DFT results

r²SCAN gives a near-interface arsenic vacancy at the Al2O3/In0.5Ga0.5As(001) interface with cation termination (site 2.0 Å inside In0.5Ga0.5As from interface 1, where the upper (001) face of In0.5Ga0.5As, terminated by cations, meets Al2O3, with 2 Ga and 2 In nearest neighbours) (remark: one site in one model; one charge is only metastable; includes a wider rearrangement of the stack; the same calculation in HSE06 missed its lab check) an E(+3/+1) − EV, with EV of In0.5Ga0.5As of -0.63 eV, an E(+2/+1) − EV, with EV of In0.5Ga0.5As of -1.20 eV, an E(+1/0) − EV, with EV of In0.5Ga0.5As of 0.43 eV, an E(+1/-1) − EV, with EV of In0.5Ga0.5As of 0.39 eV, an E(0/-1) − EV, with EV of In0.5Ga0.5As of 0.35 eV and an E(-1/-2) − EV, with EV of In0.5Ga0.5As of 1.53 eV.